DFT results

crystal; functional; remark; C-H bond length in the transition state (breaking bond) [Å]; length of the forming H-O bond in the transition state [Å]; absolute value of the transition-state imaginary frequency, frozen slab [cm-1]; transition-state net Bader charge of the adsorbate [e]; ΔZPE‡ (forward) [eV]
reaction CH₃C(CH)C(CH₂)(CH₃)O* + O* → CH₃C(C)C(CH₂)(CH₃)O* + OH* on the Ru(0001) surface; rev-vdW-DF2; -; 1.46; 1.32; 1567; -1.79; -0.12
reaction RhCp(CO)2* + O* → Rh(cyclo[CCHCHCHCH])(CO)2* + OH* on Rh(211); rev-vdW-DF2; the barrier may be far too high, as the path may not begin at the reactant's lowest pose; 1.47; 1.26; 1655; -1.15; -0.21